Calculated properties

AlGaO3 in No. 1, neutral Ga vacancy (4-fold site), 30-atom cell, chemical potentials of the pure elements | SevenNet-l3i5 (machine-learned potential) | defect formation enthalpy ΔH_f 8.9 eV
MoSnCdO6 in No. 149, neutral H interstitial, 27-atom cell, chemical potentials of the pure elements | DFT (r2SCAN) (remark: doubtful: it includes the strain energy of another functional's geometry) | defect formation enthalpy ΔH_f -0.9 eV
AlNbTiC in No. 164, neutral Al vacancy, 32-atom cell, chemical potentials of the pure elements | DFT (r2SCAN) | defect formation enthalpy ΔH_f 3.3 eV
WSSe in No. 6, neutral Se vacancy (site 2 of 4), 24-atom cell, chemical potentials of the pure elements | PET-OMat-S+D3(BJ) (machine-learned potential) | defect formation enthalpy ΔH_f 3.2 eV
ZrHfCN in No. 123, neutral interstitial N, 32-atom cell, chemical potentials of the pure elements | r2SCAN+SOC (remark: doubtful: it includes the strain energy of another functional's geometry) | defect formation enthalpy ΔH_f 2.9 eV
NbTaK2O6 in No. 123, neutral K vacancy, 40-atom cell, chemical potentials of the pure elements | DFT-PBE | defect formation enthalpy ΔH_f 4.0 eV
ScGaN2 in R-3m, neutral N vacancy, 28-atom cell, from the pure elements | DFT (r2SCAN) | defect formation enthalpy ΔH_f 3.8 eV
SrI2 in No. 62, neutral Sr vacancy, 24-atom simulation cell, Sr-rich chemical potentials | DFT-PBE | defect formation enthalpy ΔH_f 6.9 eV
MoB2 in P63/mmc, neutral B vacancy (site 2 of 3), 48-atom cell, B-rich | DFT-PBEsol | defect formation enthalpy ΔH_f 0.5 eV
Cd2SeTe in P-4m2, neutral Cd-on-Te antisite, 32-atom cell, from the pure elements | DFT-PBE | defect formation enthalpy ΔH_f 2.3 eV
TaSnS2 in P63/mmc, neutral Ta vacancy, 32-atom cell, from the pure elements | DFT-PBE | defect formation enthalpy ΔH_f 4.5 eV
HfSSe in No. 187, neutral S vacancy, 24-atom cell, chemical potentials of the pure elements | PET-MAD-S 1.6 (machine-learned potential) (remark: doubtful: it includes the strain energy of another functional's geometry) | defect formation enthalpy ΔH_f 2.3 eV
Pb3O4 in P42/mbc, neutral O vacancy (site 1 of 2), 28-atom cell, O-rich | MACE-MPA-0 (machine-learned potential) | defect formation enthalpy ΔH_f 2.0 eV
WTaS4 in No. 164, neutral S-on-W antisite defect, 36-atom cell, chemical potentials of the pure elements | MACE-MPA-0 (machine-learned potential) (remark: doubtful: it includes the strain energy of another functional's geometry) | defect formation enthalpy ΔH_f 5.3 eV
MoWS2Te2 in No. 187, neutral Te-on-W antisite defect, 24-atom cell, chemical potentials of the pure elements | MACE-MPA-0 (machine-learned potential) (remark: doubtful: it includes the strain energy of another functional's geometry) | defect formation enthalpy ΔH_f 3.6 eV
TaYO4 in No. 119, neutral O vacancy (next to 1 Ta and 2 Y), 30-atom cell, chemical potentials of the pure elements | MACE-MPA-0 (machine-learned potential) | defect formation enthalpy ΔH_f 6.3 eV